Calculated properties

HSE06 run on Sc3AlO6 (P-3m1) finished: theoretical Eg = 4.65 eV
r2SCAN run on CdMg2S2Se (R3m), at 8 GPa finished: theoretical Eg = 2.42 eV